DFT results

Q: What does r2SCAN+rVV10 give for SnBrCl (space group Pnma)?
A: The highest vibration at Γ, without the longitudinal shift is 214 cm⁻¹.

Q: What does r2SCAN give for Mg₂Rh₄TlSn (space group P4/mmm, no. 123)?
A: The volume is 16 Å³ per atom.

Task: estimate the r2SCAN+rVV10 result for HgVO₃ (space group P1̄, no. 2).
Answer: static dielectric constant 16

Task: estimate the r2SCAN result for Sr₆PdCd₂ (space group P6̄2m, no. 189).
Answer: density 4.15 g/cm³, energy above competing phases 35 meV/atom, cohesive energy 2.18 eV/atom and states at Fermi level 0.81 per eV per atom

Task: estimate the r2SCAN result for LiEr₂Pd₆ (space group Fm3̄m, no. 225).
Answer: volume 16 Å³ per atom

Task: estimate the rev-vdW-DF2 result for Na3HO (space group R3c).
Answer: volume 16 Å³ per atom

Task: estimate the r2SCAN result for CsH₂F₃ (space group C2, no. 5).
Answer: calculated band gap 7.9 eV

Q: What does HSE06 give for YInSb₂O₈ (space group P2/c, no. 13)?
A: The calculated least direct gap is 3.68 eV, the calculated band gap with spin-orbit coupling is 3.69 eV, the density is 6.39 g/cm³ and the energy above competing phases is 28 meV/atom.